Within DFT (r2SCAN), PdSiSe [#29] is found to have an electron mass (along c) of 0.12 m_e, an electron mass (along a) of 0.14 m_e and an electron mass (along b) of 0.18 m_e. Within r2SCAN+U, V(SO₄)₂ [#1] is found to have an electron mass (at 10° from [1−1−1]) of 10 m_e, an electron mass (at 15° from [01−1]) of 16 m_e and an electron mass (at 15° from a) of 34 m_e. Within DFT (r2SCAN), Ag₂CrO₄ [#121] is found to have an electron mass (in the ab plane) of 1.2 m_e and an electron mass (along c) of 0.61 m_e. Within r2SCAN+rVV10, CsRbNiH₆ [#156] is found to have an electron mass (in the ab plane) of 0.74 m_e and an electron mass (along c) of 1.1 m_e. Within DFT (r2SCAN), NaHgF₄ [#12] is found to have an electron mass (along a) of 2.5 m_e and an electron mass (along b) of 28 m_e. CaWO₄ [#13] was studied in DFT (r2SCAN), where its electron mass (at 19° from [10−1]) equals 2.9 m_e, its electron mass (along b) equals 3.1 m_e and its electron mass (at 19° from [101]) equals 14 m_e. NaTlNiCl₆ [#163] was studied in r2SCAN+U+rVV10, where its electron mass (in the ab plane) equals 1.2 m_e and its electron mass (along c) equals 2.1 m_e. KTlUO₄ [#107] was studied in DFT (r2SCAN), where its electron mass (in the ab plane) equals 39 m_e. Within r2SCAN+U+rVV10, KCaMnBr₅ [#15] is found to have an electron mass (at 4° from the normal to the ab plane) of 2.2 m_e, an electron mass (at 4° from a) of 2.8 m_e and an electron mass (along b) of 3.0 m_e. BaNbSbO₆ [#163] was studied in DFT (r2SCAN), where its electron mass (in the ab plane) equals 0.63 m_e. Within DFT (r2SCAN), LaGa3SnS7 [P21/c] is found to have an electron mass (at 10° from a) of 1.4 m_e, an electron mass (at 10° from the normal to the ab plane) of 2.5 m_e and an electron mass (along b) of 2.9 m_e. Within r2SCAN+U, La₂CoRuO₈ [#2] is found to have an electron mass (at 5° from the normal to the bc plane) of 0.67 m_e, an electron mass (at 10° from [011]) of 3.1 m_e and an electron mass (at 27° from the normal to the ac plane) of 3.8 m_e. Nd₂O₂(CN₂) [#164] was studied in DFT (r2SCAN), where its electron mass (in the ab plane) equals 0.80 m_e and its electron mass (along c) equals 2.5 m_e. Within r2SCAN+rVV10, In₂Se₃ [#148] is found to have an electron mass (in the ab plane) of 0.073 m_e and an electron mass (along c) of 0.065 m_e. Experiment gives In2Se3 (phase not stated) an electron mass of 0.24 m_e. Within DFT (r2SCAN), Li₃BN₂ [#136] is found to have an electron mass (in the ab plane) of 0.86 m_e and an electron mass (along c) of 0.59 m_e. SrTi(AsO₄)₂ [#12] was studied in DFT (r2SCAN), where its electron mass (along b) equals 0.86 m_e and its electron mass (along a) equals 1.7 m_e.